At the r2SCAN-D4//ωB97X-D3(BJ) level, the gas-phase ion-pair formation e⁻ + GaMe2Br → GaMe2⁺ + Br⁻ + e⁻ (remark: not checked against measurements) shows a thermodynamic threshold (T = 0 K) of 6.81 eV.
At the r2SCAN ΔSCF on HSE06+D3(BJ) geometries level, an O atom (bonded to 5 Hf at 2.06 to 2.69 Å; 4.1 Å into the amorphous HfO2 from the interface) in a stack of single-layer WSe2 with an amorphous HfO2 overlayer (remark: atoms' shifts narrowly missed their lab check; one small model of the interface) shows an O 1s BE shift (reference: mean peak position inside the amorphous HfO2 film) of 0.00 eV.
According to ωB97M-V//ωB97X-D3(BJ), the gas-phase ion-pair formation e⁻ + AlH(vinyl) → AlH⁺ + C2H3⁻ + e⁻ (remark: not checked against measurements) has a thermodynamic threshold (T = 0 K) of 9.70 eV.
At the scalar-relativistic r2SCAN level, an isolated system of one neutral nitrogen atom and one neutral neon atom (lowest-lying electronic state obtained) shows an ε_HOMO(R = 0.07 Å) of -7.67 eV, an ε_HOMO(R = 0.1 Å) of -7.33 eV, an ε_HOMO(R = 0.125 Å) of -7.22 eV, an ε_HOMO(R = 0.15 Å) of -7.17 eV, an ε_HOMO(R = 0.2 Å) of -7.06 eV and an ε_HOMO(R = 0.25 Å) of -5.46 eV.
According to PBE0-D3(BJ)/SMD//B3LYP-D4 with 12 explicit outer waters, the aqueous ligand exchange [Ru(H2O)6]³⁺ + C6H4O2²⁻ → [Ru(C6H4O2)(H2O)4]⁺ + 2 H2O (ligand, in any protonation state: catecholate) (remark: the same calculation in ωB97M-V/SMD missed its lab check; the method's mean absolute error on like measurements is 2.2 log units) has a log10 K_assoc at T = 25 °C of 23.0.
At the r2SCAN+rVV10 level, TiO2 in the rutile structure with Al on 2 of the Ti sites and 1 O site left vacant in 16 formula units (lowest arrangement found, stress-free, space group Fmm2, the ideal rutile cell's axes a ≤ b) (remark: this method missed its lab check; functionals disagree on whether it's polar; the cell is polar, so this may be a frozen ferroelectric's response; undoped rutile TiO2 comes out much too soft) shows an ω_soft (E ∥ a) of 79 1/cm, a soft-mode frequency along the b axis of 79 1/cm, a soft phonon frequency for polarization along c of 34 1/cm, a fractional soft-mode contribution to ε_ion along a of 0.48, a soft-mode share of the b-axis lattice permittivity of 0.48 and a soft-mode fraction of the ionic dielectric tensor component ε_ion,cc of 0.84.
At the PBEsol level, B substituting for Si at the (114)[1-10] symmetric tilt grain boundary in C11b MoSi2 (one solute atom per 0.81 nm²) (remark: not checked against measurements) shows an E_seg at the most stable segregation site, relative to a substitutional site in bulk MoSi2 (negative if bound) of -1.38 eV.
According to r2SCAN, an In atom (bonded to 5 O; 3.60 Å from the defect) at an O vacancy holding one H (charge +1; as H on metal; the missing O was bonded to 1 Ga and 3 Zn; nearest metals Ga at 1.7 Å, Zn at 1.9 Å, Zn at 2.5 Å, Zn at 2.6 Å and Zn at 3.2 Å) in a-In–Ga–Zn–O with cation ratio In:Ga:Zn = 1:1:4 (remark: such values missed their lab check, which had only other elements; a learned potential made the glass; includes a lasting rearrangement of the glass) has a QCC C_Q for In-115 of 162 MHz and a η_Q of 0.42.
According to ωB97X-D3(BJ), the gas-phase addition reaction of RuO4 with H2O giving RuO3(OH)2 (remark: a species has a lower, rearranged form) has a H–O distance in the product (broken bond) of 1.95 Å, a H-O Mayer BO (cleaved bond, product) of 0.00, a d(Ru–O) of the new bond in the product of 1.94 Å, a MBO(Ru–O) for the new bond in the product of 0.90, a d(H–O) of the new bond in the product of 0.97 Å and a MBO(H–O) for the new bond in the product of 0.94.
At the HISS + transition-state theory with a kT/h prefactor level, O-vacancy defect near the interface of an amorphous SiO2 film on amorphous InGaZnO4 (model #2) (5.4 Å into the amorphous SiO2 from interface 1, total charge 0, reaction: Si-Si + NH3 → Si-NH2 + H-Si) (remark: one path at one site in one model; not checked against measurements) shows a log10 of the zero-point-energy-corrected forward reaction frequency in Hz (s⁻¹) at 125 °C of -20.7, a log10 of the zero-point-energy-corrected forward reaction frequency in Hz (s⁻¹) at 400 °C of -6.7, a common logarithm of the zero-point-corrected back-reaction rate in s⁻¹ at 125 °C of -14.1 and a common logarithm of the zero-point-corrected back-reaction rate in s⁻¹ at 400 °C of -2.8.
At the HSE06-D3(BJ)//r2SCAN+rVV10 level, BCl3 adsorbed on dried amorphous SiO2 surface exposing strained Si sites (free OH density 1.4 nm⁻²) (lateral cell area: 1.45 nm²) (remark: not checked against measurements; one patch of a glass that a learned potential made; the slab has a lower form) shows an energy of molecular adsorption, with negative values meaning bound of -0.66 eV.
According to HSE06 on r2SCAN geometries, an O atom (bonded to 3 In at 2.02 to 2.16 Å) in amorphous In2O3 (sample 1, generated by quenching, no defect introduced) (remark: such values missed their lab check; a learned potential made the glass) has an oxygen-17 quadrupolar coupling C_Q of 4.92 MHz.